First-principles data

Crystal & Theory & Remark & Result & measured \\
\hline
monolayer MoSe2 on TiTe2 & r2SCAN+rVV10 with HSE06 band edges & this method failed a lab check: a barrier's change between two contacts, against spectra & n-SBH 1.14 eV; p-SBH 0.663 eV & - \\
P4/mmm FePd(101) on P42/mnm GeO2(101) & r2SCAN+rVV10 & - & minimum interfacial distance 1.92 Å; interface dipole potential -0.941 eV & - \\
ZrO$_2$(110) (Pca2$_1$) contacted by SrTl(110) (Pm$\bar{3}$m) & r2SCAN+rVV10 with HSE06 band edges & this method failed a lab check: a barrier's change between two metals on one substrate & n-SBH 0.491 eV; p-SBH 5.01 eV & - \\
film of Re(0001) (P6$_3$/mmc) on GaSe(0001) (P6$_3$/mmc), coincidence cell 2 & r2SCAN+rVV10 & - & minimum interfacial distance 2.60 Å; interface dipole potential 0.905 eV & - \\
R-3c AlF3(01-12) on Fm-3m ZrO2(110) & r2SCAN+rVV10 & - & W$_{sep}$ 0.546 J/m²; minimum interfacial distance 2.23 Å; interface dipole potential -0.572 eV & - \\
TiO$_2$(110) (P4$_2$/mnm)/Si(111) (Fd$\bar{3}$m) stack & r2SCAN+rVV10 with HSE06 band edges & - & valence-band edge of the film above that of the substrate -2.83 eV; conduction-band edge of the film above that of the substrate -0.573 eV & the interface of Si with TiO2 (amorphous): conduction band offset 0.1 eV (TiO2's edge is the higher, film); the interface of Si with TiO2 (anatase): valence band offset 1 eV (Si's edge is the higher, film, amorphous interfacial layer present, temperature-dependent leakage current) \\
CuPt-ordered GaAs$_{0.5}$P$_{0.5}$ & HSE06 with spin-orbit coupling where it matters, at 300 K & - & m*$_{DOS}$,e (HSE06) 0.32 m0 & - \\
film of Nb(110) (Im$\bar{3}$m) on BAs(110) (F$\bar{4}$3m) & r2SCAN+rVV10 & - & minimum interfacial distance 2.37 Å; interface dipole potential -0.143 eV & - \\
GaSb(110) (F$\bar{4}$3m)/ErNiSb(110) (F$\bar{4}$3m) stack & r2SCAN+rVV10 with HSE06 band edges & 4f levels left out & valence-band edge of the film above that of the substrate -0.273 eV; conduction-band edge of the film above that of the substrate -0.0556 eV & - \\
TiN(001)/Al-terminated Nb$_2$AlC(0001) interface & r2SCAN+rVV10 & - & W$_{sep}$ 1.81 J/m²; work of adhesion W$_{ad}$ (at most 2γ_metal) 1.81 J/m²; Young–Dupré contact angle 89.2 degrees; interfacial spacing d 2.11 Å & - \\
interface of InAs with AlSb, (001) orientation, at the in-plane lattice constant of InP$_{0.6875}$Sb$_{0.3125}$ & HSE06 with spin–orbit coupling & - & conduction-band edge of the second layer above that of the first layer 1.35 eV; valence-band edge of the first layer above that of the second layer -0.231 eV; calculated band gap E$_g$ of the first layer 0.300 eV; calculated band gap E$_g$ of the second layer 1.42 eV & the interface of AlSb with InAs: conduction band offset 1.35 eV (AlSb's edge is the higher, 300 K); the interface of InAs with AlSb: valence band offset 0.11 eV (AlSb's edge is the higher, 300 K) \\
Fm-3m Pt(111) on P63/mmc WS2(0001) & r2SCAN+rVV10 & - & minimum interfacial distance 2.47 Å; interface dipole potential 0.988 eV & - \\